Simulation summary

compound	case	theory	remark	stable charge with the Fermi level at the VBM of Al0.25Ga0.75N [e]	stable charge with the Fermi level at the CBM of Al0.25Ga0.75N [e]
oxygen vacancy (V_O) in the vicinity of the Al₂O₃/Al₀.₂₅Ga₀.₇₅N(0001) interface	interface 1 between Al₀.₂₅Ga₀.₇₅N (Ga face, (0001)) and amorphous Al₂O₃, 3.6 Å into the Al₂O₃, 3 Al nearest neighbours	r²SCAN	one site in one model; shallow levels aren't counted; includes a wider rearrangement of the stack; a lower structure may be missing	2	0.00
N vacancy near the interface of a Si₃N₄ layer on the polar faces of Al₀.₂₅Ga₀.₇₅N	interface 2 between Al₀.₂₅Ga₀.₇₅N (N face, (000-1)) and amorphous Si₃N₄, 2.3 Å into the Si₃N₄, 3 Si nearest neighbours	TASK	one site in one model; shallow levels aren't counted; includes a wider rearrangement of the stack; the defect moves or rebonds away from this site	3	-1